{"formula": "α-cristobalite SiO2(101) with 4.9 single silanols per nm²", "case": "etch step (*NH)(*O)2SiF + HF(g) + HF(g) → (*O)2SiF2···*NH2 + HF(g) (HF adding across the Si-N back bond, with a second HF as the proton's relay; NH in place of one of the site's O neighbours), 1.63 nm² cell", "xc": "ωB97M-V//r²SCAN+rVV10 with a CCSD(T) cluster correction", "remark": "not checked against measurements", "coadsorption energy of the two molecules before reaction (negative = bound) [eV]": -0.85, "energy of reaction between the separated reactants and the separated products [eV]": -0.21, "ΔE_rxn (separated reactants → adsorbed products, before desorption) [eV]": -0.65}